Cs2CeIBr5 (Cm)
functional: r2SCAN
mixing enthalpy with respect to P-3m1 Cs2CeBr6 and P-3m1 Cs2CeI6: 4.509 meV/atom